DFT results

Q: What does r2SCAN+rVV10 give for a gain peak (mostly the rock of CH3 bonded to C; the higher in wavenumber of 2 such) in the infrared difference spectrum (after less before, reacting groups only, field normal to the surface, 20 cm-1 line width) of the step Hf(NEtMe)4 → Hf(NEtMe)3* + NEtMe* on adsorbate-free Si(100) with tilted dimers in a p(2×2) arrangement (cell covering 1.2 square nanometres) (remark: the product may have lower forms)?
A: The harmonic vibrational frequency is 1018 cm^-1.

Q: What does HSE06 ΔSCF on r2SCAN+rVV10 geometries give for a surface N atom (bonded to 2 Si, and to F of the adsorbate; 2.8 Å below the adsorbate-free surface's top heavy atom) beside reacted F2 (split into F (on N) and F (on Si)) on β-Si3N4(0001) with 6.0 F and 6.0 NH per nm² (adsorbed at an areal density of 0.67/nm²) (remark: its lab check passed, but had no case like this; other products may be lower; less sure, as electrons probably drifted into a level that the hole pulls down)?
A: The N 1s core-electron binding energy (CEBE) from the adsorbate-free substrate's vacuum level on a scale anchored to one measured line is 405.17 eV and the N 1s core-level shift with respect to the substrate line is 2.37 eV.

Task: estimate the r2SCAN+rVV10 result for the reaction LaI2* + F* + HI(g) → LaI3* + HF(g) at a top La atom (originally bonded to 9 F) on LaF₃(0001) surface (simulation cell with a 1.33 nm² cross-section parallel to the surface) (remark: not checked against measurements).
Answer: ΔE of ligand uptake -0.08 eV

Q: What does DFT-PBEsol give for the band of the O-H stretch of hydrogen-bonded OH bonded to Si (the higher in wavenumber of 2 such; one mode per cell) at the reacting site after the step O-H* + SiMe2(NMe2)2 → O-SiMe2(NMe2)* + HNMe2 on hydroxylated α-cristobalite SiO₂(101) (single silanols, 4.9 OH/nm²) (cell covering 1.6 square nanometres) (remark: not checked against measurements; the product may have lower forms)?
A: The infrared intensity I⊥ (per cell, field perpendicular to the surface plane) is 0.2 km/mol.

Q: What does DFT-r2SCAN give for Si (Fd-3m) with Ga on 0.463% of the Si sites (2.3×10²⁰ cm⁻³) (periodic array of neutral dopants, at the undoped r2SCAN lattice, no spin-orbit coupling) (remark: not checked against measurements)?
A: The E_VBM − EF of the pure host at equal hole concentration with a homogeneous compensating background charge is 0.118 eV.

Q: What does DFT-HSE06 give for extra H atom at an interstitial site near the amorphous HfO₂/amorphous Al₂O₃ interface (distance to interface 2 = 1.4 Å, in a-Al₂O₃, CN(O) = 1 at q = +1, CN(Hf) = 2 at q = -1) (remark: one site in one model)?
A: The net spin polarization N↑ − N↓ in charge state +1 is 0.00 μB, the shortest interatomic distance from the H atom to a bonded neighbour, O, charge state +1 is 0.965 angstrom and the net atomic charge on the H atom from IAO population analysis, charge state +1 is 0.40 e.

Task: estimate the HSE06 on r2SCAN geometries result for a Zn atom (bonded to 3 O; to 4 O without the defect; 2.49 Å from the defect) at an O vacancy (charge 0; the missing O was bonded to 4 Zn; nearest metals Zn at 1.4 Å, Zn at 1.7 Å, Zn at 2.1 Å, Zn at 2.5 Å and Zn at 3.6 Å) in amorphous In-Zn oxide (In:Zn = 1:5) (remark: such values missed their lab check; a learned potential made the glass).
Answer: ⁶⁷Zn quadrupole coupling C_Q (eQV_zz/h) 47.0 MHz

Q: What does RPBE//rev-vdW-DF2 give for scission of surface-bound Co(CO)₂(NO) into surface-bound Co(CO)(NO) and CO on Co(0001)?
A: The activation barrier relative to the adsorbed reactant is 1.03 eV.

Q: What does ωB97M-V//ωB97X-D3(BJ) give for the gas-phase dissociation Ti(SiH3)(OMe)3⁺ (rearranged) → Ti(OMe)3⁺ + SiH3 (remark: not checked against measurements)?
A: The dissociation energy D_0 is 2.60 eV.

Q: What does RPA+rSE@PBEsol//r2SCAN+rVV10 give for AlMe2Cl adsorbed on hydroxylated β-Ga2O3(010), with 5.8 terminal OH and 5.8 bridging OH per nm² (molecular adsorption, coverage 0.73 nm⁻²) (remark: not checked against measurements; counts from the monomer, though the vapour can be largely dimers)?
A: The energy of adsorption, negative when adsorption is favorable is -1.95 eV.

Task: estimate the DFT-r2SCAN result for an In atom (bonded to 6 O at 2.08 to 2.45 Å) in InGaZnO₄ (amorphous) (no defects, quench #3) (remark: such values missed their lab check, which had only other elements; a learned potential made the glass).
Answer: ¹¹⁵In C_Q 236 MHz and asymmetry ηQ of the quadrupole coupling tensor 0.35

Task: estimate the scalar-relativistic r2SCAN result for an isolated neutral B–Ba atom pair (unrestricted formalism, lowest electronic state obtained).
Answer: expectation value of S² at a separation of 1.6 Å 0.77, expectation value of S² at a separation of 1.8 Å 0.77, expectation value of S² at a separation of 2 Å 3.76 and expectation value of S² at a separation of 2.2 Å 3.76